First-principles data

GaIn2AsSb2 in Imm2 was studied in PET-OMat-S (machine-learned potential), where its heat of formation equals -0.14 eV per atom.
Within DFT-PBE, NbSi6C7 in R3m is found to have a heat of formation of -0.14 eV per atom.